First-principles data

With r2SCAN+rVV10 on rescaled r2SCAN geometries, we obtain for N trapped at a vacancy of C in Ti2AlC (space group P63/mmc) (remark: not checked against measurements) a log₁₀(N$_{vac}$/N$_{host}$) for a trapped N fraction of 0.5 at T = 100 °C of -55.3, a log₁₀(N$_{vac}$/N$_{host}$) for a trapped N fraction of 0.5 at T = 400 °C of -30.9 and a log₁₀(N$_{vac}$/N$_{host}$) for a trapped N fraction of 0.5 at T = 800 °C of -19.6.